DFT results

Compound & Space group & Method & Remark & Result \\
\hline
La4Mg & I4/mmm & r2SCAN & - & rigidity modulus 19 GPa; E 46 GPa \\
rhombohedral NaLuS2(10-14)/monoclinic Bi2Se3O10(100) junction & - & r2SCAN+rVV10 with HSE06 band edges & - & valence-band offset (NaLuS2 minus Bi2Se3O10) 2.01 eV; conduction-band offset (NaLuS2 minus Bi2Se3O10) 0.564 eV \\
Mg2CdO3 & P-3m1 & DD-r2SCANH with spin-orbit coupling & - & computed band-gap energy 4.91 eV \\
I4/mmm Mn2Au(001) on Pmn21 Ag3AsS4(110) & - & r2SCAN+rVV10 & this method failed a lab check: work of separation & work of separation 2.78 J/m² \\
monoclinic InTaO4(010)/t-HfO2(001) junction & - & r2SCAN+rVV10 & - & work of separation 2.58 J/m²; closest atomic contact across the interface 2.17 Å; interfacial dipole -1.05 eV \\
P4/mmm TaRu(111) on Pcca BiGaO3(001) & - & r2SCAN+rVV10 with HSE06 band edges & this method failed a lab check: a barrier's change between two metals on one substrate & Schottky barrier height for electrons 0.804 eV; Schottky barrier height for holes 2.14 eV \\
a-Ta0.6La0.4O2.1/4H-SiC interface & - & r2SCAN & a learned potential made the glass & ρ (insulator) 6.97 g/cc; relative permittivity of the insulating film at optical frequencies 3.98 \\
tetragonal TiAl(101)/trirutile-type Bi2MgO6(101) junction & - & r2SCAN+rVV10 & this method failed a lab check: work of separation & work of separation 7.88 J/m² \\
P21/c Ba2Bi2O5(100) on Pnma GeSe(100) & - & r2SCAN+rVV10 with HSE06 band edges & - & valence-band offset (Ba2Bi2O5 minus GeSe) -2.23 eV; conduction-band offset (Ba2Bi2O5 minus GeSe) -0.831 eV \\
hexagonal Ti2AlC(0001)/face-centered cubic Al(111) junction & - & r2SCAN+rVV10 & - & work of separation 3.68 J/m²; closest atomic contact across the interface 2.63 Å; work function difference (Ti2AlC minus Al) 0.707 eV \\
cubic LaPb3(111)/benitoite-type BaTiSi3O9(0001) contact & - & r2SCAN+rVV10 with HSE06 band edges & this method failed a lab check: a barrier's change between two metals on one substrate & Schottky barrier height for electrons 1.50 eV; Schottky barrier height for holes 3.57 eV \\
Hf3C2S & P63/mmc & r2SCAN & - & ΔE_f -1.36 eV per atom \\
Mn2FeAl3 & P4/mmm & r2SCAN & - & ΔE_f -0.28 eV per atom \\
tetragonal TlInSe2(110)/orthorhombic CsCuO(110) junction & - & r2SCAN+rVV10 with HSE06 band edges & - & valence-band offset (TlInSe2 minus CsCuO) -0.476 eV; conduction-band offset (TlInSe2 minus CsCuO) -1.71 eV \\
Nb5Al2C3 & R-3m & r2SCAN & - & rigidity modulus 134 GPa; E 330 GPa \\
tetragonal CuGaSe2(101)/rhombohedral double perovskite Ba2BiSbO6(10-14) junction & - & r2SCAN+rVV10 & - & work of separation 0.639 J/m²; closest atomic contact across the interface 1.82 Å; interfacial dipole 0.799 eV \\
chalcopyrite Ga0.5Al0.5As & - & HSE06 with spin-orbit coupling where it matters, at 300 K & - & m*_DOS,h (HSE06) 0.73 m0 \\
tetragonal Ca3BN3(110)/tetragonal CaMoO4(001) junction & - & r2SCAN+rVV10 & - & work of separation 0.951 J/m²; closest atomic contact across the interface 1.92 Å; interfacial dipole -1.55 eV \\
orthorhombic CaZrO3(001)/cubic BAs(110) junction & - & r2SCAN+rVV10 & - & work of separation 1.57 J/m²; closest atomic contact across the interface 1.45 Å; interfacial dipole -2.94 eV \\
anti-rutile dititanium nitride & - & r2SCAN & - & bulk elastic modulus 217 GPa \\
cubic CaTe(100)/A-Nd2O3(0001) junction & - & r2SCAN+rVV10 with HSE06 band edges & 4f levels left out & valence-band offset (CaTe minus Nd2O3) 2.26 eV; conduction-band offset (CaTe minus Nd2O3) -0.984 eV \\
orthorhombic SrCO3(101)/orthorhombic GeAsSe(001) junction & - & r2SCAN+rVV10 with HSE06 band edges & - & valence-band offset (SrCO3 minus GeAsSe) -0.928 eV; conduction-band offset (SrCO3 minus GeAsSe) 3.20 eV \\
3C-Ag(111)/chalcopyrite AgAlTe2(110) junction, lattice match 2 & - & r2SCAN+rVV10 & this method failed a lab check: work of separation & work of separation 0.989 J/m² \\
tetragonal MgF2(110)/orthorhombic YBO3(100) junction & - & r2SCAN+rVV10 & - & work of separation 1.23 J/m²; closest atomic contact across the interface 2.08 Å; interfacial dipole 2.06 eV \\